Simulation summary

We ran SCAN+rVV10 on Cu₂CaP₂ (P3̄m1) and found that its formation energy is -0.56 eV per atom.
We ran GGA-PBEsol on ZnHfN2 (R-3m) and found that its formation energy is -1.04 eV per atom.
We ran GGA-PBEsol on BAl₄Sb₅ (I4̄) and found that its formation energy is 0.03 eV per atom.
We ran GGA-PBEsol on Au₃PdScHf (Imm2) and found that its formation energy is -0.81 eV per atom.
When Hf5Ag (P4/mmm) is calculated with MACE-MPA-0 (machine-learned potential), the formation energy is -0.01 eV per atom.
When AuAlSSe (I212121) is calculated with PET-MAD-S 1.6 (machine-learned potential), the formation energy is -0.65 eV per atom.
We ran PET-MAD-S 1.6+D3(BJ) (machine-learned potential) on ordered Cs₀.₅Rb₀.₅Cl (P4/mmm) and found that its formation energy is -2.31 eV per atom.
We ran r²SCAN on GaCuC₄P₃N (R3m) and found that its formation energy is 0.83 eV per atom.